DFT results

We ran RPBE//r2SCAN+rVV10 on the reaction CH3* → CH3(g) (desorption of a radical) at a surface In atom on otherwise clean InP(111)A (2×2) (an adjacent P free of adsorbates, cell area 1.80 nm²) (remark: not checked against measurements) and found that its desorption energy is 0.93 eV.
We ran RPBE//r2SCAN+rVV10 on the reaction H* → H(g) (desorption of a radical) at a surface As adatom on otherwise clean InAs(111)B-2×2 (an adjacent As free of adsorbates, cell area 1.92 nm²) (remark: not checked against measurements; includes a rearrangement of the surface; the surface rearranged as it relaxed) and found that its desorption energy is 1.22 eV.
We ran rev-vdW-DF2//r2SCAN+rVV10 on the reaction Cl* → Cl(g) (desorption of a radical) at a surface Ga atom on otherwise clean GaAs(111)A (2×2) (an adjacent As free of adsorbates, cell area 1.66 nm²) (remark: not checked against measurements) and found that its desorption energy is 3.05 eV.